Computed values

the reaction Co(iPr-amd)2* + H* → Co(iPr-amd)* + HiPr-amd* on Si-terminated CoSi2(111) (HiPr-amd: N,N'-diisopropylacetamidine, iPr-amd: N,N'-diisopropylacetamidinate) was studied in harmonic transition-state theory on r²SCAN+rVV10//rev-vdW-DF2 (remark: the same calculation in rev-vdW-DF2 missed its lab check on barriers; the saddle is only one stage's, and another may be higher; DFT didn't follow the whole path), where its log10 of the forward reaction rate per site in s⁻¹ at unit coverages and 200 °C equals -4.9, its log10 of the forward reaction rate per site in s⁻¹ at unit coverages and 300 °C equals -2.0, its log10 of the forward reaction rate per site in s⁻¹ at unit coverages and 400 °C equals 0.0 and its log₁₀(k_−1/s⁻¹), reverse step, per site with θ = 1 for each reacting adsorbate, T = 300 °C equals -18.4.
the reaction cyclo[CH(CH3)CH2CH2CH2CH2]* → cyclo[C(CH3)CH2CH2CH2CH2]* + H* on Ir(100) was studied in harmonic transition-state theory on rev-vdW-DF2 (remark: this method missed its lab check on barriers), where its decadic logarithm of the forward rate coefficient in s⁻¹ at 200 °C equals 7.2, its decadic logarithm of the forward rate coefficient in s⁻¹ at 300 °C equals 8.1, its decadic logarithm of the forward rate coefficient in s⁻¹ at 400 °C equals 8.8, its log₁₀(k_−1/s⁻¹), reverse step, per site with θ = 1 for each reacting adsorbate, T = 300 °C equals 5.4 and its log10 γ at 300 °C, γ = reaction probability per gas-surface collision equals -1.1.
the reaction SiH3N(CH3)2* → SiH2N(CH3)2* + H* on Ni/Si-terminated NiSi(111) precovered with 1.9 Me-amd per nm² (1.54 nm² cell, Me-amd: N,N'-dimethylacetamidinate) was studied in harmonic transition-state theory on optB88-vdW//rev-vdW-DF2 (remark: the same calculation in rev-vdW-DF2 missed its lab check on clean surfaces' barriers; the layer rearranges into a higher form than its reference, and a lower one may exist; an adsorbed state may be short-lived; the search may have missed a lower arrangement of the layer; may be too fast, as any rise to the separated fragments isn't counted), where its decadic logarithm of the forward rate coefficient in s⁻¹ at 200 °C equals 9.4, its decadic logarithm of the forward rate coefficient in s⁻¹ at 300 °C equals 10.1 and its decadic logarithm of the forward rate coefficient in s⁻¹ at 400 °C equals 10.6.
the reaction Ru(dmpd)2* → Ru(dmpd)* + dmpd* on Ru(0001) precovered with 3.8 NH per nm² (1.59 nm² cell, dmpd: 2,4-dimethylpentadienyl) was studied in harmonic transition-state theory on optB88-vdW//rev-vdW-DF2 (remark: the same calculation in rev-vdW-DF2 missed its lab check on clean surfaces' barriers; the path may rise further; only an estimate, as no saddle converged; may be too fast, as any rise to the separated fragments isn't counted), where its decadic logarithm of the forward rate coefficient in s⁻¹ at 200 °C equals 8.0, its decadic logarithm of the forward rate coefficient in s⁻¹ at 300 °C equals 8.7 and its decadic logarithm of the forward rate coefficient in s⁻¹ at 400 °C equals 9.2.
Within harmonic transition-state theory on RPBE//rev-vdW-DF2, the reaction AlH3(N(CH3)3)* → AlH3* + N(CH3)3* on Mo(110) precovered with 2.9 (CH3)3CN per nm² (slab area 1.75 × 10⁻¹⁴ cm² per cell) (remark: it may split as it lands; only an estimate, as no saddle converged; may be too fast, as any rise to the separated fragments isn't counted) is found to have a decadic logarithm of the forward rate coefficient in s⁻¹ at 200 °C of 7.1, a decadic logarithm of the forward rate coefficient in s⁻¹ at 300 °C of 8.5 and a decadic logarithm of the forward rate coefficient in s⁻¹ at 400 °C of 9.5.
Al(CH3)2* → Al(CH3)* + CH3* on Rh(100) was studied in harmonic transition-state theory on rev-vdW-DF2 (remark: this method missed its lab check on barriers; the saddle is mainly another motion than the bond's breaking), where its decadic logarithm of the forward rate coefficient in s⁻¹ at 200 °C equals 11.2, its decadic logarithm of the forward rate coefficient in s⁻¹ at 300 °C equals 11.3, its decadic logarithm of the forward rate coefficient in s⁻¹ at 400 °C equals 11.4 and its log₁₀(k_−1/s⁻¹), reverse step, per site with θ = 1 for each reacting adsorbate, T = 300 °C equals 4.8.
the reaction Cu(P(CH3)3)(Cp)* → Cu(Cp)* + P(CH3)3* on Al-terminated θ-CuAl2(001) precovered with 3.3 (Cp) per nm² (slab area 1.83 × 10⁻¹⁴ cm² per cell) was studied in harmonic transition-state theory on optB88-vdW//rev-vdW-DF2 (remark: the same calculation in rev-vdW-DF2 missed its lab check on clean surfaces' barriers; the barrier may be far too high, as the path may not begin at the reactant's lowest pose; the layer rearranges into a higher form than its reference, and a lower one may exist; the search may have missed a lower arrangement of the layer; may be too fast, as any rise to the separated fragments isn't counted), where its decadic logarithm of the forward rate coefficient in s⁻¹ at 200 °C equals -0.6, its decadic logarithm of the forward rate coefficient in s⁻¹ at 300 °C equals 1.5, its decadic logarithm of the forward rate coefficient in s⁻¹ at 400 °C equals 3.0 and its log10 of the reactive uptake coefficient at 300 °C, excluding site blocking by the layer equals -7.7.
CCOH* → CCO* + H* on Al/Ru-terminated RuAl(110) was studied in harmonic transition-state theory on rev-vdW-DF2 (remark: this method missed its lab check on barriers), where its decadic logarithm of the forward rate coefficient in s⁻¹ at 200 °C equals 5.3, its decadic logarithm of the forward rate coefficient in s⁻¹ at 300 °C equals 6.6, its decadic logarithm of the forward rate coefficient in s⁻¹ at 400 °C equals 7.5 and its log₁₀(k_−1/s⁻¹), reverse step, per site with θ = 1 for each reacting adsorbate, T = 300 °C equals -1.3.
the dissociation of adsorbed SiHCl3 into adsorbed SiCl3 and H on the I-covered, Si-terminated NbSi2(10-12) surface (5.2 I nm⁻²) (slab area 1.53 × 10⁻¹⁴ cm² per cell) was studied in harmonic transition-state theory on optB88-vdW//rev-vdW-DF2 (remark: the same calculation in rev-vdW-DF2 missed its lab check on clean surfaces' barriers; the surface itself rearranges; may be too fast, as any rise to the separated fragments isn't counted), where its decadic logarithm of the forward rate coefficient in s⁻¹ at 200 °C equals 2.5, its decadic logarithm of the forward rate coefficient in s⁻¹ at 300 °C equals 4.1 and its decadic logarithm of the forward rate coefficient in s⁻¹ at 400 °C equals 5.3.
the reaction Cu(hfac)(vtms)* → Cu(hfac)* + vtms* on Al/Cu-terminated η2-CuAl(001) (axes b < c < a) (hfac: hexafluoroacetylacetonate, vtms: vinyltrimethylsilane, SiC5H12) was studied in harmonic transition-state theory on rev-vdW-DF2 (remark: this method missed its lab check on barriers; it probably has a faster way to split; only an estimate, as no saddle converged), where its decadic logarithm of the forward rate coefficient in s⁻¹ at 200 °C equals 6.9, its decadic logarithm of the forward rate coefficient in s⁻¹ at 300 °C equals 8.0, its decadic logarithm of the forward rate coefficient in s⁻¹ at 400 °C equals 8.8, its log₁₀(k_−1/s⁻¹), reverse step, per site with θ = 1 for each reacting adsorbate, T = 300 °C equals 2.9 and its log10 γ at 300 °C, γ = reaction probability per gas-surface collision equals 0.0.
Within harmonic transition-state theory on optB88-vdW//rev-vdW-DF2, the reaction Zr(CH3CH(CH2)CH3)F3* → Zr(CH3C(CH2)CH3)F3* + H* on Al-terminated D023-ZrAl3(110) (remark: the same calculation in rev-vdW-DF2 missed its lab check on barriers; the barrier may be too low, as DFT didn't follow the whole path) is found to have a decadic logarithm of the forward rate coefficient in s⁻¹ at 200 °C of 10.4, a decadic logarithm of the forward rate coefficient in s⁻¹ at 300 °C of 11.0, a decadic logarithm of the forward rate coefficient in s⁻¹ at 400 °C of 11.3 and a log₁₀(k_−1/s⁻¹), reverse step, per site with θ = 1 for each reacting adsorbate, T = 300 °C of 10.1.
the reaction Co(CO)3(NO)* → Co(CO)3* + NO* on Co/Si-terminated CoSi(100) precovered with 5.1 CH3 per nm² (slab area 1.17 × 10⁻¹⁴ cm² per cell) was studied in harmonic transition-state theory on optB88-vdW//rev-vdW-DF2 (remark: the same calculation in rev-vdW-DF2 missed its lab check on clean surfaces' barriers; the surface itself rearranges; the layer rearranges into a higher form than its reference, and a lower one may exist; an adsorbed state may be short-lived; the barrier may be too high, as the path starts above the reactants' lowest state; the saddle has no imaginary mode on a rigid slab; may be too fast, as any rise to the separated fragments isn't counted; further bonds break past the saddle), where its decadic logarithm of the forward rate coefficient in s⁻¹ at 200 °C equals 7.5, its decadic logarithm of the forward rate coefficient in s⁻¹ at 300 °C equals 8.3 and its decadic logarithm of the forward rate coefficient in s⁻¹ at 400 °C equals 8.9.